Computed values

BaAl₂SnO₆ (R32, No. 155), at 3 GPa
functional: DFT (PBE)
atomic volume: 11 Å^3/atom

NbW₂Mo (Pm, No. 6), at 2 GPa
functional: r2SCAN meta-GGA
atomic volume: 16 Å^3/atom

BiGaO3 (R-3)
functional: revPBE
remark: doubtful: it relaxed to a cell whose proportions differ from the given one's by over 8%
atomic volume: 15 Å^3/atom

Zr₂GeSiO₈ (I4̄, No. 82), -2% uniaxial strain along [100]
functional: rigid-ion Morse (force field)
atomic volume: 10 Å^3/atom